Computed values

crystal	symmetry	functional	r2SCAN gap without the coupling [eV]
triclinic C7H15B10N	P-1, No. 2	r2SCAN	4.19